With PBEsol+D3, we obtain for O₂SnZn (#99) (at 4 GPa) a calculated smallest direct gap of 1.291 eV.
Experiment gives unstrained BaO3Ti (tetragonal, P4mm) a smallest direct gap of 3.13 eV (single crystal, 298 K, from k^2 extrapolation, optical absorption edge). With HSEsol, we obtain for orthorhombic perovskite BaO₃Ti (-4.5% biaxial strain in the (010) plane) a calculated smallest direct gap of 4.013 eV.